Calculated properties

## Sr3PCl3 in Pm-3m
DFT (PBEsol) results
volume: 30 Å^3/atom

## Co3IrSb4TeSe3 in #146
DFT (PBEsol) results
conduction-band effective mass: 0.45 m0

## ordered Mo0.75W0.25O3 in #1, +3% isotropic strain within the (001) plane
DFT (PBEsol) results
lowest Γ-point phonon frequency excluding acoustic modes (imaginary reported as negative): 32.36 cm⁻¹
orientationally averaged electronic relative permittivity ε_r,∞: 6.099
orientationally averaged refractive index in the long-wavelength limit: 2.470

## 3C-carborundum, sheared by +1.5% between the [110] and [001] axes
HSE06+BSE results
n(589 nm) with excitonic effects: 2.742
measured: unstrained SiC (β, F-43m): refractive index 2.647 (at 589 nm)